Calculated properties

With PET-MAD-S 1.6+D3(BJ) (machine-learned potential), we obtain for tetragonal KMg4Sb3 (P4/mmm) a stiffness matrix element C44 of 5.84 GPa and a VRH Poisson's ratio of 0.265. Calculations on trigonal HfMoGaC (P-3m1) with PET-OMAD-S (machine-learned potential) yield a stiffness matrix element C44 of 121.1 GPa, a VRH Poisson's ratio of 0.248, a longitudinal sound velocity v_l (polycrystalline) of 5.314 km/s, a transverse sound velocity v_t of the polycrystalline aggregate of 3.074 km/s and a Debye temperature Θ_D from the average sound velocity of 417.8 K. With MACE-MPA-0 (machine-learned potential), we obtain for tetragonal InB3P4 (P-4m2) a stiffness matrix element C44 of 33.40 GPa, a VRH Poisson's ratio of 0.329, a H_V (empirical estimate) of 6.268 GPa, a longitudinal sound velocity v_l (polycrystalline) of 6.456 km/s, a transverse sound velocity v_t of the polycrystalline aggregate of 3.258 km/s and a Debye temperature Θ_D from the average sound velocity of 447.1 K. Calculations on La2PdAl6 (P-3m1) with PET-MAD-S 1.6 (machine-learned potential) yield a stiffness matrix element C44 of 44.03 GPa, a VRH Poisson's ratio of 0.257, a longitudinal sound velocity v_l (polycrystalline) of 4.829 km/s, a transverse sound velocity v_t of the polycrystalline aggregate of 2.761 km/s and a Debye temperature Θ_D from the average sound velocity of 331.9 K. With GGA-PBEsol, we obtain for tetragonal BaSrW2O8 (I-4m2) a stiffness matrix element C44 of 17.88 GPa, a highest zone-center phonon frequency of the computed cell of 952.3 cm⁻¹, a VRH Poisson's ratio of 0.359, a longitudinal sound velocity v_l (polycrystalline) of 3.973 km/s, a transverse sound velocity v_t of the polycrystalline aggregate of 1.863 km/s and a Debye temperature Θ_D from the average sound velocity of 238.6 K. Calculations on trigonal PdInSb (P3m1) with SevenNet-l3i5 (machine-learned potential) (remark: doubtful: it relaxed to a cell whose proportions differ from the given one's by over 8%) yield a stiffness matrix element C44 of 16.84 GPa, a VRH Poisson's ratio of 0.464, a longitudinal sound velocity v_l (polycrystalline) of 3.245 km/s, a transverse sound velocity v_t of the polycrystalline aggregate of 0.845 km/s and a Debye temperature Θ_D from the average sound velocity of 100.2 K. Calculations on rhombohedral CdHg2ZnTe4 (R3m) with GGA-PBEsol yield a stiffness matrix element C44 of 13.81 GPa, a VRH Poisson's ratio of 0.340, a longitudinal sound velocity v_l (polycrystalline) of 3.039 km/s, a transverse sound velocity v_t of the polycrystalline aggregate of 1.497 km/s and a Debye temperature Θ_D from the average sound velocity of 156.4 K. With MACE-MPA-0 (machine-learned potential), we obtain for hexagonal Zn2SbTe (P-6m2) a stiffness matrix element C44 of 5.66 GPa, a VRH Poisson's ratio of 0.441, a longitudinal sound velocity v_l (polycrystalline) of 2.833 km/s, a transverse sound velocity v_t of the polycrystalline aggregate of 0.918 km/s and a Debye temperature Θ_D from the average sound velocity of 108.2 K. Calculations on trigonal Hg4SeTe3 (P3m1) with MACE-MPA-0 (machine-learned potential) yield a stiffness matrix element C44 of 11.23 GPa, a VRH Poisson's ratio of 0.337, a longitudinal sound velocity v_l (polycrystalline) of 2.682 km/s, a transverse sound velocity v_t of the polycrystalline aggregate of 1.329 km/s and a Debye temperature Θ_D from the average sound velocity of 135.1 K. Calculations on tetragonal MgScZr2 (P4mm) with MACE-MPA-0 (machine-learned potential) yield a stiffness matrix element C44 of 51.80 GPa, a VRH Poisson's ratio of 0.277, a longitudinal sound velocity v_l (polycrystalline) of 4.707 km/s, a transverse sound velocity v_t of the polycrystalline aggregate of 2.616 km/s and a Debye temperature Θ_D from the average sound velocity of 304.8 K. Calculations on hexagonal LaPtAs (P-6m2) with MACE-MPA-0 (machine-learned potential) yield a stiffness matrix element C44 of 33.17 GPa, a VRH Poisson's ratio of 0.322, a longitudinal sound velocity v_l (polycrystalline) of 3.897 km/s, a transverse sound velocity v_t of the polycrystalline aggregate of 1.998 km/s and a Debye temperature Θ_D from the average sound velocity of 234.7 K. With PET-OMat-S (machine-learned potential), we obtain for ScPdGa5 (P4/mmm) a stiffness matrix element C44 of 33.20 GPa, a VRH Poisson's ratio of 0.319, a longitudinal sound velocity v_l (polycrystalline) of 4.310 km/s, a transverse sound velocity v_t of the polycrystalline aggregate of 2.220 km/s and a Debye temperature Θ_D from the average sound velocity of 283.3 K. Calculations on tetragonal AgCuCdGeS4 (I-4) with PET-OMAD-S+D3(BJ) (machine-learned potential) yield a stiffness matrix element C44 of 28.10 GPa, a highest zone-center phonon frequency of the computed cell of 378.1 cm⁻¹, a VRH Poisson's ratio of 0.383, a longitudinal sound velocity v_l (polycrystalline) of 4.555 km/s, a transverse sound velocity v_t of the polycrystalline aggregate of 1.981 km/s and a Debye temperature Θ_D from the average sound velocity of 245.1 K. Calculations on trigonal Ti4CSb2N (P-3m1) with PET-OMAD-S (machine-learned potential) yield a stiffness matrix element C44 of 93.38 GPa, a VRH Poisson's ratio of 0.287, a longitudinal sound velocity v_l (polycrystalline) of 6.103 km/s, a transverse sound velocity v_t of the polycrystalline aggregate of 3.333 km/s and a Debye temperature Θ_D from the average sound velocity of 455.8 K. With PET-OMat-S (machine-learned potential), we obtain for tetragonal Pd5Cd (P4/mmm) a stiffness matrix element C44 of 74.60 GPa, a VRH Poisson's ratio of 0.370, a longitudinal sound velocity v_l (polycrystalline) of 4.199 km/s, a transverse sound velocity v_t of the polycrystalline aggregate of 1.907 km/s and a Debye temperature Θ_D from the average sound velocity of 253.7 K. With PET-OMAD-S (machine-learned potential), we obtain for Al6P4AsSb (P3m1) a stiffness matrix element C44 of 25.07 GPa, a VRH Poisson's ratio of 0.309, a H_V (empirical estimate) of 4.798 GPa, a longitudinal sound velocity v_l (polycrystalline) of 6.171 km/s, a transverse sound velocity v_t of the polycrystalline aggregate of 3.243 km/s and a Debye temperature Θ_D from the average sound velocity of 384.8 K.